Q: What does rev-vdW-DF2 give for a P dopant on a S site (site 2 of 2) in ordered MoS0.5Se0.25Te1.25 (P3m1) (1 in every 6 substituted)?
A: The ΔE_sub is 1.17 eV.

Q: What does rMS-RPBEl give for a Na dopant on a Li site in lithium niobite (LiNbO2) (1 in every 8 substituted)?
A: The ΔE_sub is 1.01 eV.

Q: What does r2SCAN meta-GGA give for a Fe dopant on a B site in Mg3BN3 (P4/mmm) (1 in every 8 substituted) (remark: doubtful)?
A: The ΔE_sub is 3.51 eV.

Task: estimate the r2SCAN+D3(BJ) result for a Se dopant on a P site (site 2 of 4) in ordered In0.8Ga0.2P0.8Sb0.2 (Cm) (1 in every 12 substituted).
Answer: ΔE_sub 0.33 eV

Task: estimate the PET-OMat-S (machine-learned potential) result for a Li dopant on a Ni site in Ru2PtNiAl4 (P4/mmm) (1 in every 4 substituted).
Answer: ΔE_sub 0.80 eV

Q: What does r2SCAN+D3(BJ) give for a Se dopant on an I site (site 2 of 4) in CdI3 (C2) (1 in every 36 substituted) (remark: doubtful: it includes the strain energy of another functional's geometry)?
A: The ΔE_sub is 1.57 eV.

Q: What does r2SCAN meta-GGA give for a Sb dopant on a P site (3-fold site) in Sr3Ag2Zn2P4 (P-3m1) (1 in every 12 substituted)?
A: The ΔE_sub is 0.67 eV.

Task: estimate the r2SCAN+rVV10 result for an Ag dopant on an In site in Zr3ZnIn2 (P4/mmm) (1 in every 18 substituted).
Answer: ΔE_sub 0.82 eV

Q: What does HSE06 hybrid DFT give for a Pb dopant on a Sn site in stannite-type Cu2HgSnTe4 (1 in every 4 substituted) (remark: doubtful: it includes the strain energy of another functional's geometry)?
A: The ΔE_sub is 0.62 eV.

Task: estimate the DFT-LDA result for a Cs dopant on a Ba site in BaY2O4 (Fd-3m) (1 in every 8 substituted).
Answer: ΔE_sub 4.99 eV

Q: What does r2SCAN+D3(BJ)-ATM+SOC give for a Ga dopant on a Zn site in stannite CuZn2InS4 (I-42m) (1 in every 8 substituted)?
A: The ΔE_sub is 1.66 eV.

Q: What does optB88-vdW give for a Sb dopant on a Te site (site 3 of 3) in ordered HfSSe0.25Te0.75 (P1) (1 in every 6 substituted) (remark: doubtful: it includes the strain energy of another functional's geometry)?
A: The ΔE_sub is 1.32 eV.

Task: estimate the SevenNet-l3i5 (machine-learned potential) result for a Bi dopant on a Ge site (next to 1 Si and 3 Sn) in SnGe4Si (P3m1) (1 in every 16 substituted).
Answer: ΔE_sub 1.00 eV

Task: estimate the r2SCAN+SOC result for a Pb dopant on a Ti site in L12 TiAl3 (1 in every 8 substituted).
Answer: ΔE_sub 4.28 eV

Q: What does PET-MAD-S 1.6 (machine-learned potential) give for a Br dopant on a Se site in RbPt2Se3 (R-3m) (1 in every 12 substituted)?
A: The ΔE_sub is 0.42 eV.

Task: estimate the PET-OMat-S (machine-learned potential) result for a Cd dopant on a Rh site in CrRh3 (Pm-3m) (1 in every 24 substituted).
Answer: ΔE_sub 1.04 eV

Task: estimate the DFT (PBEsol) result for a S dopant on a Se site in Sc2CuSe (P21/m) (1 in every 8 substituted) (remark: doubtful: it relaxed to a cell whose proportions differ from the given one's by over 8%).
Answer: ΔE_sub -0.68 eV

Task: estimate the PET-MAD-S 1.6+D3(BJ) (machine-learned potential) result for a P dopant on a S site in ordered Hf0.5Ti0.5SSe (C2/m) (1 in every 12 substituted).
Answer: ΔE_sub 2.38 eV

Q: What does HSE06 hybrid DFT give for an Al dopant on a Sn site in Mg2SnZnO4 (Pm) (1 in every 4 substituted) (remark: doubtful: it includes the strain energy of another functional's geometry)?
A: The ΔE_sub is -3.74 eV.

Q: What does r2SCAN meta-GGA give for a Cd dopant on a Na site in Rb2NaAsF6 (Fm-3m) (1 in every 4 substituted)?
A: The ΔE_sub is 4.16 eV.

Q: What does r2SCAN meta-GGA give for As substituting for Ag in AgInSe2 (R-3m) (1 in 13)?
A: The ΔE_sub is 0.59 eV.

Task: estimate the BLYP result for a Sb dopant on a Te site in ordered SnS0.5SeTe0.5 (C2/m) (1 in every 4 substituted) (remark: doubtful: it includes the strain energy of another functional's geometry).
Answer: ΔE_sub 0.80 eV

Task: estimate the DFT-LDA result for a Ge dopant on an In site (site 1 of 2) in Na3InP2 (P21/c) (1 in every 8 substituted) (remark: doubtful: it includes the strain energy of another functional's geometry).
Answer: ΔE_sub 0.75 eV

Task: estimate the HSE06 hybrid DFT result for Se substituting for Te (site 3 of 3) in HfSnS2Te2 (Cm) (1 in 12) (remark: doubtful: it includes the strain energy of another functional's geometry).
Answer: ΔE_sub -0.68 eV

Q: What does DFT-LDA give for an O dopant on a P site in In4NPAs2 (Pm) (1 in every 4 substituted) (remark: doubtful: it includes the strain energy of another functional's geometry)?
A: The ΔE_sub is -2.10 eV.

Task: estimate the r2SCAN meta-GGA result for a Pt dopant on an Ir site in CoIrSi4 (P4/mmm) (1 in every 4 substituted).
Answer: ΔE_sub 0.04 eV

Task: estimate the PET-OMat-S (machine-learned potential) result for a Pt dopant on a Pd site in CaPd2Zn2 (P4/mbm) (1 in every 12 substituted).
Answer: ΔE_sub -0.34 eV

Task: estimate the DFT (PBEsol) result for an In dopant on a Pb site (next to 2 S and 4 Te) in Pb6SSeTe4 (P1) (1 in every 18 substituted).
Answer: ΔE_sub 0.42 eV

Q: What does r2SCAN+rVV10 give for an Y dopant on a Zr site in cubic Laves phase ZrCo2 (1 in every 8 substituted)?
A: The ΔE_sub is 0.72 eV.

Task: estimate the MACE-MPA-0 (machine-learned potential) result for a Cl dopant on a Te site (site 2 of 2) in La8Ge3AsTe4 (R-3m) (1 in every 8 substituted).
Answer: ΔE_sub -0.38 eV

Q: What does PET-OMat-S (machine-learned potential) give for a Zr dopant on a Hf site in Ba2HfSe4 (P21/m) (1 in every 4 substituted)?
A: The ΔE_sub is 0.02 eV.

Task: estimate the r2SCAN meta-GGA result for Ni substituting for Cu (site 2 of 2) in KCu2NbSe4 (Pm) (1 in 8).
Answer: ΔE_sub 0.31 eV